DFT results

| formula | space group | functional | optical absorption edge at 1 μm⁻¹ (direct transitions only) [eV] | calculated optical absorption onset relative to Eg [eV] | optical absorption edge at 10 μm⁻¹ (direct transitions only) [eV] | direct contribution to the absorption coefficient at 589 nm [per μm] | limiting efficiency of a 0.5-micrometre-thick solar cell based on the direct absorption spectrum [%] |
|---|---|---|---|---|---|---|---|
| KBePO4 | Pna21 | r2SCAN shifted to the HSE06 gap | 8.48 | 1.27 | 9.20 | 0.00 | 0.0 |